crystal & symmetry & system & method & remark & result \\
\hline
C15 HoPt2(110) surface & - & top layer a half-occupied layer of Pt, then HoPt & r2SCAN & - & surface formation energy 1.53 J m⁻² \\
La5Ir2O12 & C2/m & (100) surface, ending in 2 La over 4 O & r2SCAN & - & isotropic part of the surface stress tensor (positive for tension) 0.4 N/m \\
monoclinic Zr3O3N2 & Cm, #8 & oxygen-site carbon, site 2a at 0.55 0 0.01, in the growth that favours it most & r2SCAN with HSE06 band edges & further charges may be stable & formation energy for EF in the middle of the band gap 3.48 eV \\
tetragonal Mg3CdTe4 & P-4m2, #115 & tellurium-site fluorine, site 2g at 0 0.5 0.63, in the growth that favours it most & r2SCAN+rVV10 with HSE06 band edges & - & defect formation energy of the +1 charge state for EF at the valence band edge 0.21 eV; defect formation energy of the -1 charge state for EF at the valence band edge 3.52 eV \\